First-principles data

Q: What does DFT-PBEsol give for KIrS2 (P63/mmc)?
A: The formation enthalpy is -0.78 eV per atom.

Q: What does DFT (r2SCAN) give for ScYGe₂O₇ (C2, #5) ((001) biaxial strain, ε = -2.4%)?
A: The softest optical mode frequency at q = 0 (negative if unstable) is 64.89 cm-1.